Relaxed structures from a DFT study of cleavage through a sheet of Hf on Co sites in the (111) plane of CoSi2 (Fm-3m); fluorite-type structure, 2.05 Hf per nm² or 1 per 4 primitive cells of the plane, neutral cell, cut between atomic planes 1.53 Å apart, with Si outermost on both sides

They can include metastable forms, forms that only their symmetry keeps from distorting, and reference structures, such as a clean host or a free molecule. Many lattices were held, and may come from another functional. Learned potentials proposed many of the starting structures, and made any amorphous part.

A slab (15 Co, 1 Hf and 32 Si atoms), relaxed in r2SCAN with the first 16 atoms held:
48
Lattice="7.5133 0 0 3.7567 6.5068 0 0 0 23.2" pbc="T T F"
Co 3.758 2.168 10.084
Co 7.514 2.168 10.084
Co 5.636 5.422 10.084
Co 9.393 5.422 10.084
Si 1.879 3.253 10.851
Si 5.636 3.253 10.851
Si 3.758 6.506 10.851
Si 7.514 6.506 10.851
Si 3.758 2.168 12.385
Si 7.514 2.168 12.385
Si 5.636 5.422 12.385
Si 9.393 5.422 12.385
Co 1.879 3.253 13.151
Co 5.636 3.253 13.151
Co 3.758 6.506 13.151
Co 7.514 6.506 13.151
Si 1.877 3.253 6.374
Si 5.637 3.255 6.374
Si 3.758 6.506 6.365
Si 7.516 6.504 6.374
Co 1.88 1.084 7.019
Co 5.636 1.084 7.019
Co 3.758 4.337 7.019
Co 7.514 4.337 7.034
Si 3.758 2.168 7.786
Si 7.516 2.166 7.783
Si 5.634 5.421 7.783
Si 9.394 5.424 7.783
Si 1.878 1.084 9.313
Si 5.636 1.082 9.313
Si 3.759 4.338 9.313
Si 7.514 4.337 9.328
Si 5.613 1.024 13.855
Si 1.839 1.134 13.855
Si 3.821 4.347 13.855
Si 7.514 4.337 13.993
Si 3.412 0.073 15.408
Si 5.745 2.916 15.408
Si 2.116 3.516 15.408
Si 3.758 6.506 15.395
Co 5.408 0.671 16.167
Co 1.636 1.487 16.167
Co 4.229 4.346 16.167
Si 3.758 2.168 16.747
Hf 7.514 4.337 16.824
Si 7.118 1.757 17.1
Si 9.947 5.284 17.1
Si 5.478 5.971 17.1

A slab (15 Co, 1 Hf and 32 Si atoms), relaxed in r2SCAN with the first 16 atoms held:
48
Lattice="7.5133 0 0 3.7567 6.5068 0 0 0 23.2" pbc="T T F"
Co 3.757 2.169 10.084
Co 7.513 2.169 10.084
Co 5.635 5.422 10.084
Co 9.392 5.422 10.084
Si 0 0 10.851
Si 3.757 0 10.851
Si 1.878 3.253 10.851
Si 5.635 3.253 10.851
Si 3.757 2.169 12.385
Si 7.513 2.169 12.385
Si 5.635 5.422 12.385
Si 9.392 5.422 12.385
Co 0 0 13.151
Co 3.757 0 13.151
Co 1.878 3.253 13.151
Co 5.635 3.253 13.151
Si 0.01 0 6.372
Si 1.884 3.251 6.377
Si 5.649 3.252 6.373
Si 7.522 6.502 6.383
Co 1.891 1.084 7.03
Co 5.646 1.085 7.023
Co 3.768 4.336 7.016
Co 7.525 4.336 7.028
Si 3.769 2.171 7.787
Si 7.523 2.169 7.788
Si 5.644 5.421 7.79
Si 9.403 5.421 7.791
Si 1.877 1.081 9.326
Si 5.636 1.081 9.322
Si 3.756 4.34 9.317
Si 7.513 4.338 9.327
Si 1.885 1.067 13.878
Si 5.651 1.102 13.909
Si 3.746 4.325 13.925
Si 7.526 4.356 14.001
Si 3.813 0.076 15.309
Si 1.842 3.106 15.406
Si 3.768 6.478 15.387
Si 5.634 3.301 15.563
Co 1.94 0.928 16.183
Co 5.643 1.057 16.248
Co 3.562 4.298 16.249
Si 3.739 2.142 16.782
Si 7.584 2.005 16.967
Hf 7.871 4.672 17.002
Si 5.297 5.419 17.12
Si 10.225 5.926 17.561

A periodic cell of the crystal with a sheet of the guest (Co15HfSi32), relaxed in r2SCAN with its height free:
{"group": "R-3m", "cell": {"a": 7.513, "c": 37.781}, "sites": [["Co", "3b", 0, 0, 0.5], ["Co", "6c", 0, 0, 0.2493], ["Co", "9d", 0, 0.5, 0.5], ["Co", "9e", 0, 0.5, 0], ["Co", "18h", 0.0036, 0.5018, 0.2485], ["Hf", "3a", 0, 0, 0], ["Si", "6c", 0, 0, 0.0703], ["Si", "6c", 0, 0, 0.1876], ["Si", "6c", 0, 0, 0.31], ["Si", "6c", 0, 0, 0.4397], ["Si", "18h", 0.0001, 0.5, 0.187], ["Si", "18h", 0.0023, 0.5011, 0.4395], ["Si", "18h", 0.0048, 0.5024, 0.9359], ["Si", "18h", 0.0412, 0.5206, 0.3079]]}

A periodic cell of the crystal with a sheet of the guest (15 Co, 1 Hf and 32 Si atoms), relaxed in r2SCAN with its height free:
48
Lattice="7.5133 0 0 3.7567 6.5068 0 -3.7567 -2.1689 12.4524" pbc="T T T"
Si 3.632 -0.022 0.841
Si 1.918 3.379 0.757
Si 5.714 3.124 0.866
Si 7.292 0.064 1.115
Co 1.725 1.161 1.392
Co 3.816 4.374 1.451
Co 7.517 4.31 1.551
Co 5.432 1.063 1.769
Si 3.609 2.222 2.349
Si 5.642 5.458 2.323
Si 7.411 2.178 2.437
Si 9.354 5.371 2.433
Si 1.807 1.123 3.828
Si 3.748 4.366 3.846
Si 7.488 4.345 3.899
Si 5.575 1.091 4.013
Co 3.655 2.213 4.644
Co 5.623 5.477 4.597
Co 7.47 2.186 4.696
Co 9.389 5.388 4.709
Si -0.017 0.012 5.447
Si 3.74 0.025 5.412
Si 5.573 3.295 5.373
Si 1.809 3.252 5.527
Si 1.896 -1.011 6.888
Si -1.866 -1.114 6.997
Si -0.069 2.204 6.967
Si 3.67 2.206 6.952
Co 5.503 3.345 7.645
Co 3.828 0.056 7.711
Co 0.013 0.013 7.773
Co 1.767 3.203 7.953
Si 5.699 1.214 8.449
Si 7.38 4.403 8.387
Si 1.94 0.958 8.531
Si 3.653 4.358 8.531
Si 5.489 3.432 9.933
Si 0.177 -0.071 10.047
Si 4.187 0.15 9.992
Si 2.135 2.75 10.143
Co 5.987 1.432 10.799
Co 2.246 0.613 10.939
Co 3.566 4.288 10.921
Hf 7.745 4.253 11.035
Si -1.619 -0.648 11.631
Si 0.458 1.778 11.675
Si 3.915 2.106 11.697
Si 1.707 -1.309 11.915
